First-principles data

Tl3SbTe3 in P1 was studied in r²SCAN+rVV10, where its energy of formation equals -0.2 eV per atom. As measured, CaMoO3 (Pnma) has a formation enthalpy of -296 kcal/mol (298 K). Within r²SCAN, CaMoO3 in Pnma is found to have an energy of formation of -2.6 eV per atom. Within r²SCAN, hexagonal SnAgPr in P6₃mc, no. 186 is found to have an energy of formation of -0.7 eV per atom. Within r²SCAN+rVV10, BaGeO3 in P-1 is found to have an energy of formation of -2.5 eV per atom.